{"compound": "Mg6CdAl", "space_group": "P4/mmm", "system": "using the Mg6InAl cell parameters", "method": "TPSS", "density of states N(E) averaged over approximately EF ± 0.2 eV [states/eV per atom]": 0.401}